## ordered Cs0.8K0.2Au (110) (space group P4/mmm), 11.7 Å thin film
HSE06 hybrid DFT results
remark: doubtful: it includes the strain energy of another functional's geometry
specific surface energy: 0.14 J m⁻²

## Ir2Co4Pt (100) (space group Imm2), 5.2 Å thin film
PET-OMat-S (machine-learned potential) results
specific surface energy: 2.39 J m⁻²

## FeNi5 (space group P4/mmm), (110) surface, 10.4 Å film
r2SCAN meta-GGA results
specific surface energy: 2.51 J m⁻²

## YSc2N3 (100) (space group Cmcm), 17.1 Å thin film
WC results
remark: doubtful: it includes the strain energy of another functional's geometry
specific surface energy: 1.60 J m⁻²

## Fe3Pt2Ni5 (110) (space group P4/mmm), 3.7 Å thin film
SevenNet-0 (machine-learned potential) results
specific surface energy: 1.86 J m⁻²

## strontium polonide (001) (space group Fm-3m), 13.5 Å thin film
DFT-LDA results
remark: doubtful: it includes the strain energy of another functional's geometry
specific surface energy: 0.40 J m⁻²

## Ti4Mo3 (001) (space group C2/m), 10.4 Å thin film
HSE06 hybrid DFT results
remark: doubtful: it includes the strain energy of another functional's geometry
specific surface energy: 2.57 J m⁻²

## TaW2Mo (010) (space group Imm2), 11.2 Å thin film
r2SCAN meta-GGA results
specific surface energy: 3.22 J m⁻²

## HfAlC2 (110) (space group P4/mmm), 6.8 Å thin film
HSE06 hybrid DFT results
remark: doubtful: it includes the strain energy of another functional's geometry
specific surface energy: 1.34 J m⁻²

## Cu3AsSe4 (space group Pmn21), (110) surface, 10.1 Å film
SevenNet-0 (machine-learned potential) results
specific surface energy: 0.21 J m⁻²

## ordered Ta0.5Nb0.5W3 (100) (space group Imm2), 7.9 Å thin film
DFT (PBEsol) results
specific surface energy: 4.09 J m⁻²

## NbGe2 (space group P6422), (0001) surface, 9.0 Å film
r2SCAN meta-GGA results
specific surface energy: 1.89 J m⁻²

## Ag2CuSbSe4 (space group I-42m), (100) surface, 11.5 Å film
r2SCAN meta-GGA results
specific surface energy: 0.47 J m⁻²

## ScAuAg (100) (space group P4/nmm), 8.8 Å thin film
DFT (PBEsol) results
specific surface energy: 1.73 J m⁻²

## InTaO3 (100) (space group C2/m), 9.5 Å thin film
HISS results
remark: doubtful: it includes the strain energy of another functional's geometry
specific surface energy: 0.91 J m⁻²

## V3PtN (100) (space group C2/m), 17.6 Å thin film
PET-OMat-S (machine-learned potential) results
specific surface energy: 2.54 J m⁻²

## PdNi7 (space group R-3m), (11-20) surface, 3.8 Å film
MEAM (force field) results
specific surface energy: 1.88 J m⁻²

## Ca2Au3Zn6 (10-10) (space group P-62m), 6.6 Å thin film
r2SCAN meta-GGA results
specific surface energy: 1.01 J m⁻²

## Ni2Zn2Ge (10-10) (space group P-3m1), 10.2 Å thin film
r2SCAN+rVV10 results
remark: doubtful: it includes the strain energy of another functional's geometry
specific surface energy: 1.98 J m⁻²

## Ruddlesden-Popper Ba2ZrO4 (space group I4/mmm), (100) surface, 6.3 Å film
DFT (PBEsol) results
specific surface energy: 0.97 J m⁻²

## Zr2Ni3Sn2 (space group R3m), (11-20) surface, 4.3 Å film
PET-OMat-S (machine-learned potential) results
specific surface energy: 1.41 J m⁻²

## PbSnSe2 (11-20) (space group R-3m), 6.4 Å thin film
r2SCAN+SOC results
remark: doubtful: it includes the strain energy of another functional's geometry
specific surface energy: 0.46 J m⁻²

## LaFe (11-20) (space group R-3m), 7.9 Å thin film
HSEsol results
remark: doubtful: it includes the strain energy of another functional's geometry
specific surface energy: 1.00 J m⁻²

## BaPt3 (space group R-3m), (10-10) surface, 5.2 Å film
HSE12s results
remark: doubtful: it includes the strain energy of another functional's geometry
specific surface energy: 1.33 J m⁻²